| Compound | Case | Method | Remark | Result |
|---|---|---|---|---|
| rearranged form of amorphous Si3N4 with NH2 and NH | one impact of a neutral 50 eV Ar atom, incident at 55° from the normal, on a line that passes 1.34 Å from H 2.4 Å below the top and 1.36 Å from N 3.0 Å below the top, slab at 0 K, depths below the host's highest atom, negative above it | r²SCAN molecular dynamics | one trajectory, not a mean; a learned potential made the glass | distance from the projectile to its nearest atom (at 0.8 fs) 3.12 Å; distance from the projectile to its nearest atom (at 5 fs) 2.87 Å; distance from the projectile to its nearest atom (at 9.2 fs) 2.57 Å; distance from the projectile to its nearest atom (at 13.4 fs) 2.07 Å; distance from the projectile to its nearest atom (at 17.6 fs) 1.74 Å; distance from the projectile to its nearest atom (at 22 fs) 1.84 Å |
| Si(100)-(2×1) surface with all dimers doubly occupied by Cl (one per dimer atom) | one impact of a neutral 25 eV Kr atom, incident along the normal, aimed at a point 0.1 Å from the highest Si atom, on a line that passes 0.75 Å from Cl 1.9 Å above the top and 0.10 Å from Si at the top, slab at 0 K, depths below the host's highest atom, negative above it | r²SCAN molecular dynamics | one trajectory, not a mean | distance from the projectile to its nearest atom (at 56.4 fs) 2.77 Å; distance from the projectile to its nearest atom (at 73.4 fs) 2.63 Å; distance from the projectile to its nearest atom (at 122.7 fs) 2.64 Å; distance from the projectile to its nearest atom (at 248.4 fs) 3.31 Å; distance from the projectile to its nearest atom (at 371.4 fs) 3.31 Å; distance from the projectile to its nearest atom (at 449.4 fs) 3.98 Å |
| fluorinated monoclinic HfO2(-111), with 18.3 F per nm² | one impact of a neutral 25 eV Ne atom, incident along the normal, aimed at a point 0.1 Å from the highest Hf atom, on a line that passes 0.54 Å from F 1.8 Å above the top and 0.10 Å from Hf at the top, slab at 0 K, depths below the host's highest atom, negative above it | r²SCAN molecular dynamics | one trajectory, not a mean | distance from the projectile to its nearest atom (at 33.5 fs) 2.15 Å; distance from the projectile to its nearest atom (at 43 fs) 1.87 Å; distance from the projectile to its nearest atom (at 62.9 fs) 2.11 Å; distance from the projectile to its nearest atom (at 92.2 fs) 2.26 Å; distance from the projectile to its nearest atom (at 121.9 fs) 2.41 Å; distance from the projectile to its nearest atom (at 141.5 fs) 3.10 Å |
| uncovered Mo(110) substrate | one impact of a neutral 50 eV Ar atom, incident at 75° from the normal, on a line that passes 1.79 Å from Mo at the top and 1.24 Å from Mo at the top, slab at 0 K, depths below the host's highest atom, negative above it | r²SCAN molecular dynamics | one trajectory, not a mean | distance from the projectile to its nearest atom (at 0.8 fs) 4.28 Å; distance from the projectile to its nearest atom (at 5 fs) 4.23 Å; distance from the projectile to its nearest atom (at 9.2 fs) 4.13 Å; distance from the projectile to its nearest atom (at 13.4 fs) 3.79 Å; distance from the projectile to its nearest atom (at 17.6 fs) 3.54 Å; distance from the projectile to its nearest atom (at 21.7 fs) 3.40 Å |
| bare Si0.5Ge0.5(100), with buckled dimers (p(2×2)) | one impact of a neutral 35 eV Ar atom, incident along the normal, aimed at a point 0.1 Å from the highest atom, which is Ge, on a line that passes 0.09 Å from Ge at the top and 1.84 Å from Ge 1.7 Å below the top, slab at 0 K, depths below the host's highest atom, negative above it | r²SCAN molecular dynamics | one trajectory, not a mean | distance from the projectile to its nearest atom (at 1 fs) 3.87 Å; distance from the projectile to its nearest atom (at 6 fs) 3.22 Å; distance from the projectile to its nearest atom (at 11 fs) 2.57 Å; distance from the projectile to its nearest atom (at 16.2 fs) 1.94 Å; distance from the projectile to its nearest atom (at 23.4 fs) 1.39 Å; distance from the projectile to its nearest atom (at 43.8 fs) 3.61 Å |